Ba3SrPt3Si20 [Pm-3n] by r²SCAN → formation energy -0.41 eV/atom
tetragonal Sc5GaN5 [P4/mmm] by r²SCAN → formation energy -1.85 eV/atom